First-principles data

Compound	Symmetry	System	Theory	Remark	Result
Hf3ZrO8	Pmm2	-	PBEsol0	doubtful: it includes the strain energy of another functional's geometry	ΔE relative to the I-42m configuration -0.075 meV atom⁻¹
Li2SbNbO6	R-3, rhombohedral	ε_[0001] = -0.75%, uniaxial	WC	-	calculated VBM–CBM gap 2.9 eV